Calculated properties

[PBEsol] Ta4Ir [I4/m]: c33 = 344.7 GPa, c44 = 89.56 GPa, Poisson's ratio from the Hill-averaged bulk and shear moduli = 0.337, polycrystalline longitudinal sound velocity = 4.478 km s⁻¹, polycrystalline shear wave velocity = 2.221 km s⁻¹, Debye temperature from elastic constants = 289.7 K
[PBEsol] Hf5Mo4 [P-3m1]: c33 = 243.3 GPa, c44 = 49.83 GPa, Poisson's ratio from the Hill-averaged bulk and shear moduli = 0.345, polycrystalline longitudinal sound velocity = 4.184 km s⁻¹, polycrystalline shear wave velocity = 2.035 km s⁻¹, Debye temperature from elastic constants = 258.6 K
[HSE06] Sr5Bi2OSe [P4/mmm]: c33 = 78.82 GPa, c44 = 23.35 GPa, Poisson's ratio from the Hill-averaged bulk and shear moduli = 0.226, polycrystalline longitudinal sound velocity = 3.754 km s⁻¹, polycrystalline shear wave velocity = 2.235 km s⁻¹, Debye temperature from elastic constants = 231.7 K
[PBEsol] Li2SnF6 [P-31m]: c33 = 116.3 GPa, c44 = 47.15 GPa, Poisson's ratio from the Hill-averaged bulk and shear moduli = 0.245, polycrystalline longitudinal sound velocity = 5.169 km s⁻¹, polycrystalline shear wave velocity = 3.003 km s⁻¹, Debye temperature from elastic constants = 449.1 K
[PBE0+SOC] Li2SiTeO6 [R3]: c33 = 102.5 GPa, c44 = 10.11 GPa, Poisson's ratio from the Hill-averaged bulk and shear moduli = 0.305
[HSE06] NiMoSb2 [P63/mmc]: c33 = 230.6 GPa, c44 = 123.9 GPa, Poisson's ratio from the Hill-averaged bulk and shear moduli = 0.286, polycrystalline longitudinal sound velocity = 5.178 km s⁻¹, polycrystalline shear wave velocity = 2.835 km s⁻¹, Debye temperature from elastic constants = 357.4 K
[r2SCAN] ZrRuCoAl [F-43m]: c33 = 344.5 GPa, c44 = 103.2 GPa, Poisson's ratio from the Hill-averaged bulk and shear moduli = 0.265, polycrystalline longitudinal sound velocity = 6.512 km s⁻¹, polycrystalline shear wave velocity = 3.684 km s⁻¹, Debye temperature from elastic constants = 500.0 K
[PBEsol] Zr2AgNi3In2 [P-4m2]: c33 = 180.0 GPa, c44 = 66.84 GPa, Poisson's ratio from the Hill-averaged bulk and shear moduli = 0.349, polycrystalline longitudinal sound velocity = 4.846 km s⁻¹, polycrystalline shear wave velocity = 2.332 km s⁻¹, Debye temperature from elastic constants = 309.4 K
[PBEsol] ZnSnBr6 [R-3]: c33 = 59.90 GPa, c44 = 16.87 GPa, Poisson's ratio from the Hill-averaged bulk and shear moduli = 0.264, polycrystalline longitudinal sound velocity = 2.960 km s⁻¹, polycrystalline shear wave velocity = 1.677 km s⁻¹, Debye temperature from elastic constants = 184.3 K
[HSE06] KNbS2 [P-6m2]: c33 = 168.2 GPa, c44 = 42.56 GPa, Poisson's ratio from the Hill-averaged bulk and shear moduli = 0.237, polycrystalline longitudinal sound velocity = 5.950 km s⁻¹, polycrystalline shear wave velocity = 3.492 km s⁻¹, Debye temperature from elastic constants = 425.6 K
[rVV10] MgNi5Sn [P4/mmm]: c33 = 189.0 GPa, c44 = 62.76 GPa, Poisson's ratio from the Hill-averaged bulk and shear moduli = 0.350
[HSE06] Ir5Pd [P4/mmm], on the lattice of Pt5Pd: c33 = 388.0 GPa, c44 = 175.7 GPa, Poisson's ratio from the Hill-averaged bulk and shear moduli = 0.240, polycrystalline longitudinal sound velocity = 4.714 km s⁻¹, polycrystalline shear wave velocity = 2.757 km s⁻¹, Debye temperature from elastic constants = 368.5 K
[r2SCAN] Zr3NbAl2C2 [P3m1], on the lattice of Zr3NbIn2C2: c33 = 186.8 GPa, c44 = 87.07 GPa, Poisson's ratio from the Hill-averaged bulk and shear moduli = 0.175, polycrystalline longitudinal sound velocity = 6.465 km s⁻¹, polycrystalline shear wave velocity = 4.057 km s⁻¹, Debye temperature from elastic constants = 510.4 K
[HSE06] Cd5SeTe4 [I-4m2]: c33 = 52.96 GPa, c44 = 20.84 GPa, Poisson's ratio from the Hill-averaged bulk and shear moduli = 0.338, polycrystalline longitudinal sound velocity = 3.307 km s⁻¹, polycrystalline shear wave velocity = 1.636 km s⁻¹, Debye temperature from elastic constants = 168.8 K
[PBEsol] Ni5PbGe [P4/mmm]: c33 = 238.8 GPa, c44 = 73.54 GPa, Poisson's ratio from the Hill-averaged bulk and shear moduli = 0.337, polycrystalline longitudinal sound velocity = 4.948 km s⁻¹, polycrystalline shear wave velocity = 2.454 km s⁻¹, Debye temperature from elastic constants = 348.2 K
[PBEsol] V4Fe2NiPtSn4 [I-4], lattice fixed to that of Nb4Fe2NiPtSn4: c33 = 188.5 GPa, c44 = 29.47 GPa, Poisson's ratio from the Hill-averaged bulk and shear moduli = 0.372, polycrystalline longitudinal sound velocity = 4.330 km s⁻¹, polycrystalline shear wave velocity = 1.952 km s⁻¹, Debye temperature from elastic constants = 250.3 K
[r2SCAN] Zr6CSn [R-3]: c33 = 193.8 GPa, c44 = 50.54 GPa, Poisson's ratio from the Hill-averaged bulk and shear moduli = 0.293, polycrystalline longitudinal sound velocity = 5.162 km s⁻¹, polycrystalline shear wave velocity = 2.795 km s⁻¹, Debye temperature from elastic constants = 336.4 K
[r2SCAN] Hf4TaN4 [I4/m]: c33 = 506.9 GPa, c44 = 137.1 GPa, Poisson's ratio from the Hill-averaged bulk and shear moduli = 0.248, polycrystalline longitudinal sound velocity = 5.817 km s⁻¹, polycrystalline shear wave velocity = 3.367 km s⁻¹, Debye temperature from elastic constants = 479.5 K
[r2SCAN] Nb6ZnBi2 [P-62m]: c33 = 196.8 GPa, c44 = 54.02 GPa, Poisson's ratio from the Hill-averaged bulk and shear moduli = 0.350, polycrystalline longitudinal sound velocity = 4.499 km s⁻¹, polycrystalline shear wave velocity = 2.162 km s⁻¹, Debye temperature from elastic constants = 268.5 K
[PBEsol] potassium hexabromotitanate [I4/m]: c33 = 19.59 GPa, c44 = 4.83 GPa, median of the energy distribution of optical transitions = 4.295 eV, Poisson's ratio from the Hill-averaged bulk and shear moduli = 0.335, polycrystalline longitudinal sound velocity = 2.327 km s⁻¹, polycrystalline shear wave velocity = 1.160 km s⁻¹
[r2SCAN] Sc3RuGa2Zn3 [P-62m]: c33 = 126.5 GPa, c44 = 53.60 GPa, Poisson's ratio from the Hill-averaged bulk and shear moduli = 0.340, polycrystalline longitudinal sound velocity = 4.830 km s⁻¹, polycrystalline shear wave velocity = 2.380 km s⁻¹, Debye temperature from elastic constants = 307.8 K
[r2SCAN] Co2IrAl4 [R-3m], lattice fixed to that of Co2NiAl4: c33 = 354.9 GPa, c44 = 96.84 GPa, Poisson's ratio from the Hill-averaged bulk and shear moduli = 0.272, polycrystalline longitudinal sound velocity = 6.781 km s⁻¹, polycrystalline shear wave velocity = 3.795 km s⁻¹, Debye temperature from elastic constants = 538.9 K
[rVV10] La3Se4 [R-3m]: c33 = 41.45 GPa, c44 = 7.10 GPa, Poisson's ratio from the Hill-averaged bulk and shear moduli = 0.337
[r2SCAN] Ta3V3In2 [I4mm]: c33 = 222.4 GPa, c44 = 92.31 GPa, Poisson's ratio from the Hill-averaged bulk and shear moduli = 0.280, polycrystalline longitudinal sound velocity = 4.826 km s⁻¹, polycrystalline shear wave velocity = 2.667 km s⁻¹, Debye temperature from elastic constants = 343.4 K
[PBEsol] Mo2CrNbN4 [P-3m1]: c33 = 799.4 GPa, c44 = 239.7 GPa, Poisson's ratio from the Hill-averaged bulk and shear moduli = 0.236, polycrystalline longitudinal sound velocity = 8.885 km s⁻¹, polycrystalline shear wave velocity = 5.221 km s⁻¹, Debye temperature from elastic constants = 811.7 K
[PBEsol] Ti4InSnC2 [P-6m2]: c33 = 271.0 GPa, c44 = 100.7 GPa, Poisson's ratio from the Hill-averaged bulk and shear moduli = 0.207, polycrystalline longitudinal sound velocity = 6.664 km s⁻¹, polycrystalline shear wave velocity = 4.052 km s⁻¹, Debye temperature from elastic constants = 545.2 K
[r2SCAN] Sc4IrCu3 [P4/mmm]: c33 = 153.1 GPa, c44 = 56.63 GPa, Poisson's ratio from the Hill-averaged bulk and shear moduli = 0.320, polycrystalline longitudinal sound velocity = 4.950 km s⁻¹, polycrystalline shear wave velocity = 2.548 km s⁻¹, Debye temperature from elastic constants = 331.4 K
[r2SCAN] TaCr3Al2C2 [P3m1]: c33 = 356.3 GPa, c44 = 152.1 GPa, Poisson's ratio from the Hill-averaged bulk and shear moduli = 0.216, polycrystalline longitudinal sound velocity = 7.291 km s⁻¹, polycrystalline shear wave velocity = 4.390 km s⁻¹, Debye temperature from elastic constants = 634.6 K
[PBEsol] Ga2BP2As [I-4m2]: c33 = 176.2 GPa, c44 = 70.66 GPa, Poisson's ratio from the Hill-averaged bulk and shear moduli = 0.242, empirical Vickers hardness estimate = 9.192 GPa, polycrystalline longitudinal sound velocity = 6.315 km s⁻¹, polycrystalline shear wave velocity = 3.683 km s⁻¹
[rev-vdW-DF2] WOCl4 [I4] (remark: doubtful: two programs disagree under rev-vdW-DF2): c33 = 89.76 GPa
[HSE06] NaLuTe2 [P63/mmc]: c33 = 57.16 GPa, c44 = 6.28 GPa, Poisson's ratio from the Hill-averaged bulk and shear moduli = 0.311, polycrystalline longitudinal sound velocity = 2.915 km s⁻¹, polycrystalline shear wave velocity = 1.526 km s⁻¹, Debye temperature from elastic constants = 161.1 K
[PBEsol] NbAuGa [P-6m2]: c33 = 248.3 GPa, c44 = 84.72 GPa, highest Γ-point phonon frequency of the simulation cell = 232.8 cm⁻¹, Poisson's ratio from the Hill-averaged bulk and shear moduli = 0.321, polycrystalline longitudinal sound velocity = 4.752 km s⁻¹, polycrystalline shear wave velocity = 2.442 km s⁻¹